Computed values

Sr₅Se₄Te in Immm, No. 71 was studied in DFT-r2SCAN, where its unit cell dimension a equals 4.491 Å, its lattice parameter b equals 6.379 Å, its cell parameter along the c axis equals 22.50 Å, its crystal density equals 4.542 g/cm³, its average nearest-neighbor distance equals 3.140 Å and its shortest Te–neighbor distance in the first coordination shell equals 3.189 Å.
CdZn₃SeTe₃ in Amm2, No. 38 (+1% biaxial strain in the (010) plane) was studied in DFT-r2SCAN, where its unit cell dimension a equals 4.374 Å, its lattice parameter b equals 8.566 Å, its cell parameter along the c axis equals 12.37 Å, its crystal density equals 5.519 g/cm³, its average nearest-neighbor distance equals 2.587 Å and its shortest Cd–neighbor distance in the first coordination shell equals 2.677 Å.